G0W0@HSE06 run on monoclinic VTiO4 in No. 13, start: HSE06 finished: G0W0 quasiparticle band gap with an HSE06 starting point = 1.75 eV, smallest direct QP gap between same-spin bands from one-shot GW on HSE06 = 2.00 eV, splitting between majority- and minority-spin conduction band edges in HSE06-based G0W0 = 0.62 eV, energy separation between spin-up and spin-down valence band maxima from one-shot GW on HSE06 = 1.64 eV
r2SCAN run on triclinic Cr2Cu5O10 in No. 2 finished: theoretical density = 4.73 g/cm³, formation energy with respect to competing phases = 45 meV atom⁻¹, atomisation energy per atom = 4.44 eV atom⁻¹